We ran RPBE on a single Re atom adsorbed on Rh(111) (remark: the same calculation in r2SCAN+rVV10 missed its lab check on metal adatoms) and found that its E_ads (vs. isolated atom, negative = bound) is -4.596 eV.
We ran HSE06 ΔSCF on r²SCAN+rVV10 geometries on a C atom (bonded to 3 H and C; 1.6 Å above the adsorbate-free surface's top heavy atom) of intact adsorbed acetylacetone (enol) on hydroxylated (1-102)-oriented α-Al2O3 slab with 4.1 singly coordinated and 4.1 bridging OH groups per nm² (surface coverage 0.82 nm⁻²) (remark: at best metastable, as a reacted form is lower) and found that its BE(C 1s) relative to E_vac of the surface prior to adsorption (single-line experimental calibration) is 290.24 eV.
When 2H-MoS2 (P63/mmc) with Hf on 4.17% of the Mo sites (7.7×10²⁰ cm⁻³) (bulk layered crystal, periodic array of neutral dopants, at the undoped r2SCAN+rVV10 lattice, no spin-orbit coupling) is calculated with HSE06 on r²SCAN+rVV10 geometries (remark: not checked against measurements; the valence band edge is ill-defined), the computed VBM-referenced mean energy of the in-gap impurity band (IB) is 0.05 eV, the computed low-energy edge of the impurity band in the forbidden gap, measured from the VB top is -0.02 eV, the computed top of the impurity band in the band gap, measured from the valence band maximum is 0.25 eV, the occupancy of the in-gap impurity band is 0.0 %, the fraction of the in-gap impurity band localized on Hf is 9 % and the projection of the in-gap impurity band onto the atoms adjacent to Hf is 12 %.
When a tetragonal P4mm PbTiO3(001) ferroelectric capacitor with Al(001) electrodes under short-circuit boundary conditions (16 cation planes, TiO2/PbO terminated (bottom/top), fcc Al electrodes strained to the film, abrupt monodomain model) is calculated with RPBE on r²SCAN+rVV10 geometries (remark: not checked against measurements; carriers spilled into the film in r2SCAN+rVV10, so barriers and fields reflect a pinned band edge, not the interface; an electrode reconstructed; sensitive to the k-mesh), the difference in electron barrier height averaged over both contacts (upward minus downward polarisation) is 0.19 eV.
We ran PBEsol on HSE06 geometries on substitutional Ga on the Al site complexed with substitutional Li on the Al site in aluminium nitride (-1 charge state, S = 1/2, symmetry close to Cs) and found that its combined contribution of all aluminum atoms to the net spin magnetisation is 0.02 electrons, its combined contribution of all gallium atoms to the net spin magnetisation is 0.00 electrons, its combined contribution of all lithium atoms to the net spin magnetisation is 0.02 electrons and its combined contribution of all nitrogen atoms to the net spin magnetisation is 0.96 electrons.
We ran GGA-PBEsol on Cu/1T-PtS2 monolayer (single adatom) (remark: the same calculation in r2SCAN+rVV10 missed its lab check on barriers) and found that its adatom migration barrier for hopping in the most favorable direction is 0.228 eV.
We ran r²SCAN on an O atom (bonded to 3 In and 1 Zn; 3.37 Å from the defect) at an O vacancy (charge 0; the missing O was bonded to 1 In and 3 Zn; nearest metals Zn at 1.7 Å, In at 1.8 Å, Zn at 2.1 Å, Zn at 2.2 Å and Zn at 3.2 Å) in a-InZnO (In:Zn = 1:5) (remark: not checked against measurements; a learned potential made the glass; includes a lasting rearrangement of the glass; with the core hole its sign may differ) and found that its initial-state O 1s binding energy relative to the average for oxygen in the defect-free film is 0.00 eV and its O 1s BE shift (initial state only, same atom, defective minus pristine) is -0.16 eV.
We ran r²SCAN on an O atom (bonded to 1 In and 3 Ga; to 1 In and 2 Ga without the defect; 3.19 Å from the defect) at interstitial H (charge -1; as a hydroxyl; nearest metals Ga at 2.4 Å, Ga at 2.7 Å, In at 2.7 Å, Ga at 2.8 Å and In at 3.2 Å) in amorphous In-Ga oxide (In:Ga = 1:5) (remark: such values missed their lab check; a learned potential made the glass; it may ionize in a larger cell; metals trap two of the electrons, and in HSE06 such forms are almost never as stable as charge +1) and found that its oxygen-17 quadrupolar coupling C_Q is 4.75 MHz and its asymmetry parameter of the nuclear quadrupole interaction is 0.27.
When the gas-phase protolysis MoCp2Cl2 + HCOOH → Mo(HCOO)CpCl2 + CpH is calculated with PBE0-D3(BJ)//ωB97X-D3(BJ) (remark: the same calculation in ωB97M-V missed its lab check on activation energies), the enthalpic barrier at 298 K from infinitely separated reactants along the triplet reaction path is 101.9 kJ/mol.
We ran LDA on Ruddlesden-Popper Sr4Ti3O10 with 2 Sr replaced by Pb per 2 formula units (lowest-energy configuration found, zero stress, SG P-1, ideal RP-cell axes a ≤ b) (remark: the same calculation in r2SCAN+rVV10 missed its lab check; functionals disagree on whether it's polar) and found that its soft phonon frequency for polarization along a is 99 cm^-1, its b-axis soft-mode frequency is 67 cm^-1, its frequency of the soft mode polarized along c is 72 cm^-1, its fraction of the a-axis ionic permittivity due to the soft mode is 0.70, its soft-mode dielectric strength normalised to the sum over all polar phonons (E ∥ b) is 0.12 and its soft-mode share of the c-axis lattice permittivity is 0.19.
When an O atom (in C3H7AlO; bonded to C and Al, and to Hf of the surface) of the adsorbed product of the step O-H* + O-AlMe(OiPr)* → (O)2Al(OiPr)* + CH4 (earlier: AlMe2(OiPr) monomer binds at O-H and loses Me as CH4) on hydroxylated monoclinic HfO2(-111), with 2.3 terminal OH and 2.3 bridging OH per nm² (coverage 0.76 per nm²) is calculated with PBEsol ΔSCF on r²SCAN+rVV10 geometries (remark: its lab check passed, but had no case like this; the product may have lower forms), the BE(O 1s) relative to E_vac of the surface prior to adsorption (single-line experimental calibration) is 536.76 eV and the O 1s BE shift from the substrate signal is 1.42 eV.
When interstitial O at the (11-21)[1-100] symmetric tilt grain boundary in hcp Ti (one O atom per 0.25 nm² of GB area, tension normal to the GB at 0 K, lateral lattice parameters fixed, 36-site bicrystal, minimum width 5.1 Å, GB spacing 13 Å) is calculated with r²SCAN (remark: not checked against measurements; a lower structure of the boundary may exist; the cell's two boundaries interact; the boundary hardly binds this guest, so it's unlikely to reach this coverage; the boundary with O gave way in part first, so it may depend much on the loading steps; the boundary with O has a lower magnetic state at its highest stress; too small to tell from the scatter between runs), the relative change in ideal tensile strength σ_max from the clean-boundary value is -4.1 %.
When the surface reaction Si2H6* → SiH3SiH2* + H* on CoSi (100), Co/Si-terminated, carrying 1.9 EtCp per nm² beforehand (surface cell area 1.56 nm²) is calculated with r²SCAN+rVV10//rev-vdW-DF2 (remark: the same calculation in rev-vdW-DF2 missed its lab check on clean surfaces' barriers; the slab's lower magnetic state isn't used), the reverse barrier referenced to the products adsorbed separately is 0.82 eV and the energy of the activated complex relative to the reactant in the gas phase is -2.41 eV.
When the reaction AlH(CH3)2* → AlH(CH3)* + CH3* on Al-terminated RuAl(100) precovered with 2.5 acac per nm² (1.61 nm² cell, acac: acetylacetonate) is calculated with r²SCAN+rVV10//rev-vdW-DF2 (remark: the same calculation in rev-vdW-DF2 missed its lab check on clean surfaces' barriers; the layer rearranges into a higher form than its reference, and a lower one may exist; the clean surface's cell may differ in width), the ΔEa,app (covered − clean), with gas-phase reference states is 0.78 eV.
When dissociation of adsorbed Ni(CH2CHCH2)2 into adsorbed Ni(CH2CHCH2)(CH2CHCH) and adsorbed H on Ni-terminated δ-Ni2Si(100), axes ordered b < a < c, at a CH2CHCH2 precoverage of 2.9 nm⁻² (surface cell area 1.05 nm²) is calculated with rev-vdW-DF2 (remark: this method missed its lab check on clean surfaces' barriers; the layer rearranges into a higher form than its reference, and a lower one may exist; it binds differently on the clean surface), the ΔEa,app (covered − clean), with gas-phase reference states is 2.27 eV.
We ran RPBE//r²SCAN+rVV10 on the reaction N(g) → N(surface) on Mo(211) surface carrying 2.1 adsorbed nitrogen atoms per nm², with no termination before adsorption (0.97 nm² surface cell) (remark: r2SCAN+rVV10 missed its lab check; its electronic state is in doubt; r2SCAN+rVV10's magnetism here may be an artefact) and found that its average reaction energy from zero to this coverage is -6.16 eV.
We ran r²SCAN+rVV10 on a single Co adatom on two layers of pseudomorphic Al on Ru(0001) (remark: this method missed its lab check on metal adatoms; probably depends on the cell's size; the added element's arrangement is assumed; one such structure, met by chance) and found that its E_ads relative to the isolated atom, incorporated or surface-restructured configuration is -4.964 eV.
We ran RPBE ΔSCF on r²SCAN+rVV10 geometries on a C atom (bonded to 3 H and N; one of 4 alike) of intact adsorbed SiMe2(NMe2)2 on bare NiAl(110) surface (surface coverage 1.08 nm⁻²) (remark: not checked against measurements; the hole is probably overscreened in this small cell) and found that its C 1s CLS (reference: C bonded to 3 H and N in gaseous BDMADMS, adsorbate-free surface WF added) is -0.25 eV.
When gaseous Hf(NHMe)(OMe)3 (name: trimethoxo(methylamido)hafnium) is calculated with binary-encounter-Bethe (BEB) theory on G0W0 levels//ωB97X-D3(BJ) (remark: not checked against measurements), the total ionisation cross section σ_ion for 10 eV electrons is 0.251 Å², the total ionisation cross section σ_ion for 12 eV electrons is 1.37 Å², the total ionisation cross section σ_ion for 15 eV electrons is 3.67 Å², the total ionisation cross section σ_ion for 20 eV electrons is 9.12 Å², the total ionisation cross section σ_ion for 30 eV electrons is 16.9 Å² and the total ionisation cross section σ_ion for 50 eV electrons is 23.6 Å².
When an interface-adjacent O vacancy for o-HfO2(100) on a-SiO2 (5.8 Å into the orthorhombic HfO2 from interface 1, total charge 0, reaction: among the atoms of the O vacancy + H2, a step that breaks Hf-H and forms Hf-H and Hf-H) is calculated with r²SCAN+rVV10 (remark: one path at one site in one model; the start was held apart, and is no minimum; not checked against measurements), the energy of the initial state with respect to the neutral site plus free H2 is -0.56 eV.
When the etch step (*Ge)(*Si)GeF2 + HF(g) + H2O(g) → (*Ge)GeF3 + *SiH + H2O(g) (HF breaking the Ge-Si back bond, with H2O as the proton's relay; once the site has reacted with 1 HF) on (2×1) Si0.5Ge0.5(100) with one hydrogen atom chemisorbed on each atom of the surface dimers (reactive Ge, pre-reaction bond lengths F 1.75, F 1.77, Si 2.39, Ge 2.43 Å, 2.39 Å bond broken, 1.22 nm² supercell) is calculated with HSE06-D3(BJ)//r²SCAN+rVV10 (remark: r2SCAN+rVV10 missed its lab check on barriers; a lower path may exist; one random arrangement of the alloy), the E_act (adsorbed reactants → TS) is 2.09 eV, the E(TS) − E(separated reactants) is 1.18 eV and the reverse activation barrier with respect to the adsorbed final state is 1.47 eV.
When the reaction SiH2I* → SiH2* + I* on Si/Ti-terminated Ti5Si3(0001) is calculated with r²SCAN+rVV10//rev-vdW-DF2 (remark: not checked against measurements; run without spin, with rev-vdW-DF2's change with spin added; the program warned about an electronic state), the surface reaction energy ΔE, each adsorbate in its own cell is -1.08 eV.
When substitutional S on the O site in ordered Hf0.5Zr0.5O2 in Pc, No. 7 (polar orthorhombic phase, Hf and Zr in alternate (001) planes, charge +3, spin 1/2, on the O site with 2 Hf and 1 Zr at a mean 2.11 Å, about C1 symmetry, nucleus: S with 1 O at 1.64 Å, 1 Zr at 2.46 Å and 3 Hf at 2.51 to 3.03 Å, part of the defect and with the most spin) is calculated with HSE (remark: this charge is never the stable one), the e²Qq/h of ³³S is 48.5 MHz, the nuclear quadrupole coupling asymmetry η is 0.72, the Voronoi spin population of the atom is 0.444 electrons, the s-projected spin magnetization within the atom's PAW sphere is 0.027 electrons, the integrated p spin density inside the atomic PAW sphere is 0.270 electrons and the d contribution to the site's PAW-sphere spin magnetisation is 0.019 electrons.
We ran DD-PBE0 on missing oxygen atom in amorphous In-Si-Zn oxide with In, Si and Zn in the atomic ratio 3:1:2 (site-averaged value) (remark: a learned potential made the glass; not checked against measurements) and found that its minimum single-hop barrier for vacancy migration, q = +2 is 0.76 eV.
When the recoil ejection of W from the surface of (2×1) O overlayer of 0.5 ML coverage on W(110), O in threefold hollows (outward normal kick of 11.22 eV, W site with 10 W-W and 1 W-O bonds to the surface, 1.20 Å down from the uppermost atom, 1.13 nm² surface cell at 0 K, one trajectory) is calculated with r²SCAN molecular dynamics, the restoring force on the tungsten atom at t = 162.68 fs is 1.25 eV/Å, the restoring force on the tungsten atom at t = 210.68 fs is 0.59 eV/Å and the restoring force on the tungsten atom at t = 270.68 fs is 0.24 eV/Å.
We ran r²SCAN on Pb substituting for Cu at the Σ9 (221)[1-10] symmetric tilt grain boundary in fcc Cu (one Pb atom per 0.39 nm² of boundary, pulled along its normal at 0 K with the lateral lattice held, 80-site bicrystal 5.1 Å across at its narrowest with boundaries 12 Å apart, strain counted from the clean bicrystal's length, tension positive) (remark: a rearranged structure's, as it has already given way in part) and found that its tensile stress at 6% strain is 3.9 GPa, its tensile stress at 9% strain is 7.7 GPa, its tensile stress at 12% strain is 10.7 GPa, its tensile stress at 13.5% strain is 11.0 GPa, its tensile stress at 14.25% strain is 11.6 GPa and its tensile stress at 15% strain is 9.8 GPa.
When substitutional Al on the Y site complexed with an O-site vacancy in cubic yttrium(III) oxide (q = +1, S = 1/2, 6-fold coordinated Y site with a mean O–Y distance of 2.28 Å, approximate C1 symmetry) is calculated with r²SCAN on HSE06 geometries, the combined contribution of all aluminum atoms to the net spin magnetisation is 0.02 electrons, the combined contribution of all oxygen atoms to the net spin magnetisation is 0.31 electrons and the combined contribution of all yttrium atoms to the net spin magnetisation is 0.67 electrons.
When substitutional Sb on the Al site in titanium trialuminide in I4/mmm, No. 139 (lowest-energy inequivalent site, rich limits bounded by the elemental phases or spontaneous vacancy formation, competing compounds not considered) is calculated with r²SCAN (remark: not checked against measurements), the Sb impurity formation energy in the Ti-rich limit, referenced to bulk Sb is -0.26 eV and the Sb impurity formation energy in the Al-rich limit, referenced to bulk Sb is 0.32 eV.
When gaseous TaOCl3 (name: trichlorooxotantalum) is calculated with binary-encounter-Bethe (BEB) theory on G0W0 levels//ωB97X-D3(BJ) (remark: not checked against measurements), the maximum total electron-impact ionization cross section is 15.1 Å² and the E(σ_max) for electron-impact ionization is 76 eV.
When Nb on Si's site in CoSi2 in Fm-3m is calculated with r²SCAN, the net Bader charge of niobium is 1.26 e, the atomic magnetic moment of niobium is 0 Bohr magnetons, the trace of the relaxation volume tensor is 8.8 Å3, the closest Nb-Co contact is 2.36 angstrom and the closest Nb-Si contact is 2.72 angstrom.
When gallium on the aluminum site near the interface of a-Al2O3 on a-In3GaZn2O8 (2.3 Å into the amorphous Al2O3 from interface 2, at a site bonded to 4 O, Fermi level at the VBM of amorphous In3GaZn2O8, against α-Ga and fcc Al) is calculated with r²SCAN (remark: one site in one model; not checked against measurements), the formation energy (q = 0) is 3.10 eV.
We ran RPBE//rev-vdW-DF2 on the reaction H2* → 2 H* on Ir(211) precovered with 1.8 CH2CHCH2 per nm² (1.09 nm² cell) (remark: the saddle is mainly another motion than the bond's breaking) and found that its reverse barrier referenced to the products adsorbed separately is 1.55 eV and its energy of the activated complex relative to the reactant in the gas phase is 0.36 eV.